DFT results

a-HfO2/a-InGaZn4O7 interface with a nearby oxygen vacancy, a-HfO2 side of interface 1, d = 0.2 Å / HISS (remark: one site in one model; one charge is only metastable; includes a wider rearrangement of the stack; the same calculation in HSE06 missed its lab check) / thermodynamic charge-state transition energy (+1/0) measured from the valence band top of amorphous InGaZn4O7: 4.39 eV
the reaction CoF* → Co* + F* on Co/Si-terminated CoSi(100) / r²SCAN+rVV10//rev-vdW-DF2 (remark: the same calculation in rev-vdW-DF2 missed its lab check; the energy of spin polarization is rev-vdW-DF2's; the saddle has no imaginary mode on a rigid slab; the slab's lower magnetic state isn't used) / forward activation barrier from the adsorbed reactant: 0.72 eV
MgCu2-type Al2La, after r2SCAN structural relaxation / HSE06 + Boltzmann transport with a constant mean free path (remark: the same calculation in r2SCAN missed its lab check) / low-field Hall coefficient R0 at T = 295 K: 3.92 ×10⁻¹⁰ m³/C
NiAl (Pm-3m), free-standing 1.07 nm thick (111) film, 13 atomic layers, both faces Al-terminated, with 7.1 F atoms/nm² adsorbed in an ordered layer on the top face / PBEsol on rescaled r²SCAN geometries (remark: not checked against measurements) / surface binding energy per adsorbed F atom with respect to ½ F2 (negative if favourable, not ZPE-corrected): -4.20 eV